{"compound": "YPt2Au3", "space_group": "Imm2", "method": "HSE06", "density of states within about 0.2 eV of the Fermi level [states/eV per atom]": 0.205}
{"compound": "AuCu2Zn", "space_group": "P4/mmm", "method": "r²SCAN", "density of states within about 0.2 eV of the Fermi level [states/eV per atom]": 0.288, "mean Fermi velocity [10⁵ m/s]": 9.655, "Drude plasma energy (mean over directions) [eV]": 8.453, "Drude plasma energy (in the basal plane) [eV]": 8.620, "Drude plasma energy (along c) [eV]": 8.108, "resistivity times mean free path, ρλ (mean over directions) [10⁻¹⁶ Ω m²]": 7.942}